| Formula | Case | Method | Remark | Result |
|---|---|---|---|---|
| GaN(0001), with OH on three in four of the top Ga atoms and H2O on the rest | Al atom (in C2H6Al; bonded to 2 C, and to 2 O of the surface) of the adsorbed product of the step O-H* + AlMe3 → O-AlMe2* + CH4, coverage 0.95 per nm² | r2SCAN ΔSCF on r2SCAN+rVV10 geometries | not checked against measurements; the slab has an unscreened polarization field; the surface is metastable, as it has a lower form; the product may have lower forms | Al 2p3/2 XPS binding energy relative to that of Al with 3 C neighbours in trimethylaluminium vapour -1.07 eV; Al 2p3/2 ΔEi, initial-state part, relative to Al bonded to 3 C in gaseous TMA (AlMe3) 0.17 eV; Al 2p3/2 final-state shift ΔEfs, referenced to Al bonded to 3 C in the free TMA molecule -1.24 eV |
| AlN(0001) slab with three F adatoms per four first-layer Al atoms | surface Al atom (bonded to 3 N; 2.0 Å below the adsorbate-free surface's top heavy atom) beside intact adsorbed MoO2Cl2, surface coverage 1.00 nm⁻² | HSE06 ΔSCF on r2SCAN+rVV10 geometries | its lab check passed, but had no case like this; the slab has an unscreened polarization field; the slab's own field lowers the top's lines by roughly 0.55 eV against the substrate's; a bond of the surface opens | ΔEB(Al 2p3/2) relative to the substrate line 0.77 eV |
| bare amorphous Al2O3 | surface Al atom (bonded to 3 O, and to F of the adsorbate; 0.2 Å below the adsorbate-free surface's top heavy atom) beside reacted WF6 (split into F5W (on Al and O) and F (on Al)), coverage 0.90 per nm² | PBEsol ΔSCF on r2SCAN+rVV10 geometries | its lab check passed, but had no case like this; one small patch, and a learned potential made the glass; other products may be lower | ΔEB(Al 2p3/2) relative to the substrate line 0.50 eV |
| bare anatase TiO2(101) | Al atom (bonded to 3 C, and to O of the surface) of intact adsorbed AlEt3, coverage 0.86 per nm² | HSE06 ΔSCF on r2SCAN+rVV10 geometries | not checked against measurements; at best metastable, as a reacted form is lower | Al 2p3/2 BE shift vs. Al bonded to 3 C in AlEt3(g) -1.37 eV |
| bare Mo(110) surface | Al atom (in C3H11AlN; bonded to 2 H and N, and to 3 Mo of the surface) of reacted AlH3(NMe3) (split into C3H11AlN (on Mo) and H (on Mo)), surface coverage 0.89 nm⁻² | RPBE ΔSCF on r2SCAN+rVV10 geometries | not checked against measurements; other products may be lower | core-level Al 2p3/2 binding-energy shift (relative to Al bonded to 3 H and N in gaseous AlH3(NMe3), after adding the adsorbate-free surface's work function) -1.01 eV |